tantalum vanadium carbide TaVC (space group P3m1) by PBE -> N(E) within ~0.4 eV of E_F 0.512 states/eV per atom
lead chloride PbCl2, atomically thin sheet, bilayer, 0° twist, Cl over deeper-lying Cl by LDA -> E_vac − E_VBM 7.1 eV
MnPtTeSe (space group Pma2), superlattice period 2 + 2 by PBEsol -> net spin moment 0.8 μ_B/atom
WMoSe2Te2 (space group P3m1) by rev-vdW-DF2 -> atomic volume 23 Å3/atom
Ni2Pd2SiGe3 (space group Pm), superlattice period 2 + 2 by r2SCAN -> theoretical density 8.289 g/cm^3, mean nearest-neighbour distance 2.388 Å, unit cell dimension a 6.020 Å, b-axis length 3.483 Å, lattice parameter c 11.01 Å, angle between the a and c axes of the conventional cell 90.00 deg
B4 MgSe by BLYP+D3 -> atomic volume 26 Å3/atom
In2GaAlAs2P2 (space group Pmm2), superlattice period 3 + 3 by GLLB-SC -> electron band mass 0.11 m₀
MgTlH3 (space group Pm-3m) by PBE -> orientationally averaged effective hole mass (harmonic average) 0.411 m₀
intermetallic AgCuNiSn (space group Pm), superlattice period 2 + 2 by PBEsol -> mean separation ⟨d⟩ between copper and its 12 closest neighbors 2.752 Å, mean separation ⟨d⟩ between nickel and its 12 closest neighbors 2.752 Å
titanium vanadium oxide TiVO4 (space group Pnc2) by PBEsol -> net spin moment 0.2 μ_B/atom
Tl2TeCl6 (space group Fm-3m) by r2SCAN -> orientationally averaged effective hole mass (harmonic average) 2.857 m₀
SnSb2Te4, atomically thin sheet, bilayer, 0° twist, Te atop Sb by rev-vdW-DF2 -> E_vac − E_VBM 4.9 eV
strontium zinc fluoride SrZnF4 (space group P4/mmm) by PBEsol+D3(BJ) -> electron band mass 0.47 m₀
ordered AlAs0.5P0.5 (space group P3m1), superlattice period 4 + 4 by PBE -> orientationally averaged effective hole mass (harmonic average) 0.374 m₀
InSbTe3, sheet, two layers, turned 180°, Te over Sb by PBE+D3(BJ) -> interlayer binding energy E_b of the two sheets 0.399 J m-2
copper cobalt nitride Cu2Co2N (space group P4/mmm) by MACE-MPA-0 (machine-learned potential) -> atomic volume 11 Å3/atom
MoSSe, atomically thin sheet, bilayer, 180° twist, S above a hollow site by PBE+D3(BJ) -> unit cell dimension a 3.218 Å, mean nearest-neighbour distance 2.446 Å, out-of-plane distance between the outermost atoms 9.501 Å, centre-to-centre interlayer spacing 6.259 Å
ordered Zr0.5Ti0.5 (space group P-3m1), superlattice period 4 + 4 by PBEsol -> theoretical density 5.927 g/cm^3, mean nearest-neighbour distance 2.915 Å, unit cell dimension a 3.035 Å, lattice parameter c 19.54 Å, mean separation ⟨d⟩ between zirconium and its 12 closest neighbors 3.093 Å, mean separation ⟨d⟩ between titanium and its 12 closest neighbors 2.950 Å
Ti2NbVCr2N6 (space group P-3m1), superlattice period 2 + 2 by PET-OMat-S (machine-learned potential) -> atomic volume 9 Å3/atom
CdZn3S2Te2 (space group P3m1) by Stillinger-Weber (force field) -> atomic volume 25 Å3/atom
SnGeSi4 (space group Pmma), superlattice period 2 + 2 by PET-OMat-S (machine-learned potential) -> K_0 70 GPa
Mn2Ni2SeSTe2 (space group P3m1), superlattice period 1 + 1 by SevenNet-l3i5 (machine-learned potential) (remark: doubtful: it relaxed to a cell whose proportions differ from the given one's by over 8%) -> atomic volume 18 Å3/atom
indium sulfide InS, atomically thin sheet by LDA (VWN) -> theoretical min. direct gap 1.804 eV
ScSbSeTe2, atomically thin sheet, bilayer, twist angle 180°, Se above subsurface Te by r²SCAN+rVV10 (remark: doubtful) -> E_vac − E_VBM 6.0 eV
L10 CuNi (space group P4/mmm), 1 + 1 superlattice by PBE -> atomic volume 11 Å3/atom
Pb2CSn (space group P63mc) by PBE -> N(E) within ~0.4 eV of E_F 0.527 states/eV per atom
ordered PdGe0.5Si0.5 (space group Pmc21) by WC -> N(E) within ~0.4 eV of E_F 0.268 states/eV per atom
intermetallic MgCu2Sn (space group P63/mmc) by MACE-MPA-0 (machine-learned potential) -> Hill-averaged shear modulus G_H 20.69 GPa, Hill Young's modulus E_H 56.56 GPa, C11 102.3 GPa, C12 68.37 GPa, C13 34.97 GPa, C33 155.5 GPa
BaCaNCl (space group R3m) by PBE+D3(BJ) (remark: doubtful) -> orientationally averaged effective hole mass (harmonic average) 4.463 m₀
Co3SiGe (space group P-6m2), superlattice period 1 + 1 by PBEsol -> net spin moment 0.3 μ_B/atom
InAlPSb (space group Pmm2) by PET-MAD-S 1.6 (machine-learned potential) -> atomic volume 27 Å3/atom
manganese iron tungsten silicide MnFeW2Si4 (space group Pmc21), superlattice period 2 + 2 by PBE -> N(E) within ~0.4 eV of E_F 0.603 states/eV per atom, DOS spin polarization near E_F -4.52 %, largest local spin magnetic moment μ_spin 1.328 Bohr magnetons